Pt2AuZn3 [P4/mmm], at 3 GPa; hybrid DFT (HSE06); density of states within about 0.2 eV of the Fermi level: 0.196 states/eV per atom
Hf3CN2 [P-3m1]; DFT (LDA); density of states within about 0.2 eV of the Fermi level: 0.265 states/eV per atom
HfNbCAl [P6<sub>3</sub>mc]; DFT (PBEsol); density of states within about 0.2 eV of the Fermi level: 0.295 states/eV per atom; shear modulus (Hill average): 116.2 GPa; Young's modulus (Hill average): 282.6 GPa; elastic constant C11: 322.3 GPa; elastic constant C12: 87.90 GPa; elastic constant C13: 101.0 GPa
Zr<sub>5</sub>Te [Cmmm], 8 GPa; hybrid DFT (HSE06); density of states within about 0.2 eV of the Fermi level: 0.907 states/eV per atom
BaLaPt<sub>4</sub> [F-43m]; r²SCAN+SOC; density of states within about 0.2 eV of the Fermi level: 0.671 states/eV per atom
GeHf<sub>3</sub>C<sub>3</sub>Sn [Pmm2]; rVV10; density of states within about 0.2 eV of the Fermi level: 0.459 states/eV per atom
ScIrCoGa [F-43m]; hybrid DFT (HSE06); density of states within about 0.2 eV of the Fermi level: 0.092 states/eV per atom; shear modulus (Hill average): 110.0 GPa; Young's modulus (Hill average): 275.9 GPa; elastic constant C11: 310.1 GPa; elastic constant C12: 125.7 GPa; elastic constant C44: 123.7 GPa
Ta2CrFe [Fm-3m], +3% biaxial strain in the (001) plane; DFT (LDA); density of states within about 0.2 eV of the Fermi level: 0.611 states/eV per atom; mean Fermi velocity: 2.642 10⁵ m/s; energy relative to the unstrained cell: 39.55 meV/atom; mean in-plane stress, positive in tension: 14.83 GPa
WNi3Ga2 [P4/mmm]; DFT (PBEsol); density of states within about 0.2 eV of the Fermi level: 0.607 states/eV per atom; shear modulus (Hill average): 74.78 GPa; Young's modulus (Hill average): 200.4 GPa; elastic constant C11: 307.1 GPa; elastic constant C12: 147.2 GPa; elastic constant C13: 188.9 GPa
YZrIr<sub>2</sub>Al [I-4m2], -2.4% strain applied along the [001] axis; r²SCAN+SOC; density of states within about 0.2 eV of the Fermi level: 0.707 states/eV per atom; uniaxial stress, positive in tension: -3.234 GPa
ZrTiSe2Te2 [P3m1]; optB88-vdW; density of states within about 0.2 eV of the Fermi level: 0.354 states/eV per atom
dhcp palladium, +1.6% strain applied along the [11-20] axis; DFT (r2SCAN); density of states within about 0.2 eV of the Fermi level: 2.065 states/eV per atom; mean Fermi velocity: 2.424 10⁵ m/s; energy relative to the unstrained cell: 0.609 meV/atom; uniaxial stress, positive in tension: 0.758 GPa
PtNi<sub>2</sub>Al [I-4m2]; DFT (LDA); density of states within about 0.2 eV of the Fermi level: 1.234 states/eV per atom; mean Fermi velocity: 2.106 10⁵ m/s; largest spin moment on one atom: 0.000 μB
Ta<sub>4</sub>Nb<sub>3</sub> [P6/mmm], -2.4% biaxial strain parallel to (0001); hybrid DFT (HSE06); density of states within about 0.2 eV of the Fermi level: 0.700 states/eV per atom; energy relative to the unstrained cell: 20.09 meV/atom; mean in-plane stress, positive in tension: -7.725 GPa
Au3AsTe4 [I-42m], +2.25% biaxial strain in the (001) plane, other dimensions held; DFT (PBEsol); density of states within about 0.2 eV of the Fermi level: 0.498 states/eV per atom; energy relative to the unstrained cell: 11.57 meV/atom; mean in-plane stress, positive in tension: 2.578 GPa
Cu2ZrAs2 [P-3m1]; DFT (r2SCAN); density of states within about 0.2 eV of the Fermi level: 0.141 states/eV per atom
Hf<sub>2</sub>WPd [P4/mmm], +3% strain applied along the [110] axis; DFT (r2SCAN); density of states within about 0.2 eV of the Fermi level: 0.670 states/eV per atom; mean Fermi velocity: 4.446 10⁵ m/s; energy relative to the unstrained cell: 9.136 meV/atom; uniaxial stress, positive in tension: 5.277 GPa
InB<sub>2</sub>AlSb<sub>4</sub> [R3m]; GAM; density of states within about 0.2 eV of the Fermi level: 0.118 states/eV per atom
Ta<sub>3</sub>In [Pm-3n]; DFT (LDA); density of states within about 0.2 eV of the Fermi level: 1.511 states/eV per atom
CaLaPd<sub>2</sub>As<sub>2</sub> [P-3m1]; WC (remark: doubtful: the average over energy may be far from the value at the Fermi level itself, and can even change the other way); density of states within about 0.2 eV of the Fermi level: 0.324 states/eV per atom
Mg<sub>3</sub>Y<sub>2</sub>Hf [P4/mmm]; rMS-RPBEl; density of states within about 0.2 eV of the Fermi level: 0.928 states/eV per atom
Co<sub>2</sub>NiAl<sub>3</sub> [C2/m], -3% biaxial strain parallel to (001); DFT (r2SCAN); density of states within about 0.2 eV of the Fermi level: 0.384 states/eV per atom; energy relative to the unstrained cell: 19.62 meV/atom; mean in-plane stress, positive in tension: -9.184 GPa
Cu<sub>3</sub>Al<sub>5</sub> [Cmm2]; WC (remark: doubtful); density of states within about 0.2 eV of the Fermi level: 0.318 states/eV per atom
ordered ScSb<sub>0.2</sub>As<sub>0.8</sub> [Immm]; PBEsol+SOC; density of states within about 0.2 eV of the Fermi level: 0.166 states/eV per atom